Within DFT-r2SCAN, a Ga atom (neighbours O at 1.84, 1.86 and 1.87 Å; H at 1.59 Å; nearest metal Zn at 2.93 Å; 1.59 Å from the defect) at an O vacancy holding one H (charge -1; as H on metal; the missing O was bonded to 2 In, 1 Ga and 1 Zn; nearest metals Ga at 1.8 Å, Zn at 1.9 Å, In at 2.3 Å, In at 3.5 Å and In at 3.6 Å) in amorphous InGaZnO4 (cooled at 270 K/ps) (remark: not checked against measurements; a learned potential made the glass; metals trap two of the electrons, and in HSE06 such forms are almost never as stable as charge +1; includes a lasting rearrangement of the glass; without the cell's charged background, about 0.2 eV higher per unit of positive charge; with the core hole its sign may differ) is found to have an initial-state ΔBE(Ga 1s) vs. the Ga mean in the defect-free film of 0.07 eV and an initial-state Ga 1s core-level binding energy shift relative to the same atom in the defect-free structure of 0.22 eV.